DFT results

Within r2SCAN meta-GGA, In<sub>2</sub>SbBi [P-4m2, #115] is found to have an a of 4.701 Å and a c of 6.670 Å.

The (11-20) surface plane of RhNaS<sub>2</sub> [P-3m1, #164] (5.4-Å-thick slab) was studied in DFT (PBEsol), where its electron work function equals 4.5 eV.

The (1 0 0) surface plane of CoSrNa<sub>2</sub>O<sub>4</sub> [I-4, #82] (14.2-Å-thick slab) was studied in r2SCAN meta-GGA, where its electron affinity (EA) equals 4.9 eV.

The (1 1 0) surface plane of CrNb<sub>3</sub> [Fm-3m, #225] (6.7-Å-thick slab) was studied in DFT-LDA (remark: doubtful), where its electronic density of states near the Fermi level (within about 0.2 eV) equals 1.372 states/eV per atom.

Within r2SCAN meta-GGA, the (10-10) surface plane of RhMg<sub>2</sub> [P-62m, #189] (12.9-Å-thick slab) is found to have a specific surface energy of 1.2 J/m2.

Within r²SCAN+SOC, SnAu<sub>4</sub>Y [P4/mmm, #123] is found to have an electronic density of states near the Fermi level (within about 0.4 eV) of 0.340 states/eV per atom.

Within HSE06 hybrid DFT, the (0 0 1) surface plane of RhCa<sub>2</sub>N<sub>2</sub> [I4/mmm, #139] (18.4-Å-thick slab) is found to have an electron work function of 2.4 eV.

Within HSE06+D3(BJ), an atomically thin sheet of GaInSe<sub>3</sub> [Cmc2<sub>1</sub>, #36] (2L) is found to have a calculated minimum direct band gap of 2.067 eV and a directionally averaged hole effective mass (harmonic mean) of 0.583 m0.

Within optB88-vdW, a Cu-on-Ni substitution in Ni<sub>4</sub>TiHf [F-43m, #216] (1 out of 16) is found to have an electronic density of states near the Fermi level (within about 0.4 eV) of 1.112 states/eV per atom.

Neutral interstitial S in defect chalcopyrite mercury thiogallate (calculated in a cell of 35 atoms) was studied in r2SCAN meta-GGA, where its maximum atomic displacement in the host lattice equals 0.760 Å.

Within r²SCAN+rVV10, a Zn-on-Al substitution in Al<sub>4</sub>Fe<sub>2</sub>Sc [I4/mmm, #139] (1 out of 16) (remark: doubtful: it includes the strain energy of another functional's geometry) is found to have a substitution energy E<sub>sub</sub> of 0.2 eV.

Within r2SCAN meta-GGA, AlTaF<sub>5</sub> [C2/m, #12] is found to have a calculated band gap of 0.0 eV.